DFT results

| Compound | Space group | System | Functional | Remark | Result |
|---|---|---|---|---|---|
| monoclinic Br₄Cl₂TiTl₂ | C2/m | (110) facet, 11.5 Å thick | HISS+SOC | - | calculated band gap 3.1 eV |
| Nb5WCN5 | Cm | neutral N vacancy (site 5 of 5), 36-atom cell, from the pure elements | r2SCAN+SOC | doubtful: it includes the strain energy of another functional's geometry | ΔEf 2.9 eV |
| BaPdIn | C2/m | (001) surface, 11.4 Å film | HSE06 hybrid DFT | - | N(E) within ~0.2 eV of EF 0.490 states/eV per atom |
| hexagonal ScAuSn intermetallic | P6̄2m | - | optB88-vdW | - | N(E) within ~0.4 eV of EF 0.567 states/eV per atom |
| monoclinic rhodium copper selenide (RhCuSe₄) | P2/m | (100) facet, 9.6 Å thick | PBEsol+DMFT | - | highest long-lived on-site d-electron moment in the paramagnetic (PM) phase 0.050 Bohr magnetons; maximum equal-time d-shell moment 1.204 Bohr magnetons; quasiparticle mass enhancement 1.022 |
| rhombohedral Ca₃Cu₄ intermetallic | R3̄ | iron at the copper position (site 1 of 3), on 1 of 16 sublattice sites | DFT (PBEsol) | - | N(E) within ~0.4 eV of EF 0.534 states/eV per atom; near-EF spin polarization -20.45 %; net spin magnetization integrated over the cell 1.435 Bohr magnetons; largest atomic spin magnetic moment 2.192 Bohr magnetons |
| orthorhombic HgS₃TeZn₃ | Amm2 | - | HSE06 hybrid DFT | - | unit-cell parameter a 4.047 Å; lattice constant b 8.108 Å; cell parameter along the c axis 11.47 Å; D_calc 5.477 g/cm^3; mean distance to the closest neighbouring atom 2.406 Å; average nearest-neighbor distance around Te (CN = 4) 2.611 Å |
| cubic AsCs₂F₆Rb | Fm3̄m | (110) facet, 6.6 Å thick | r2SCAN-L | doubtful: it includes the strain energy of another functional's geometry | surface energy σ 0.2 J/m2 |
| trigonal rubidium lithium rhodium bromide (Rb₂LiRhBr₆) | P3̄m1 | - | DFT (PBEsol) | - | elastic stiffness c33 22.78 GPa; elastic stiffness c44 1.62 GPa; Voigt-Reuss-Hill Poisson ratio ν_VRH 0.318; longitudinal wave speed cL in a polycrystal 2.059 km/s; polycrystalline transverse sound velocity 1.063 km/s; θD^el 115.0 K |
| TiCo2NiSi2 | P21/m | (010) surface, 5.4 Å film | DFT (PBEsol) | - | electron work function 4.8 eV |
| ZrAuIn | P63mc | W substituting for Zr, 1 in 12 | HSE06 hybrid DFT | - | N(E) within ~0.4 eV of EF 0.277 states/eV per atom |
| wolframite-type scandium orthotantalate | P2/c | cerium at the scandium position, on 1 of 4 sublattice sites | r2SCAN meta-GGA | doubtful: it includes the strain energy of another functional's geometry | ΔE_sub 0.7 eV |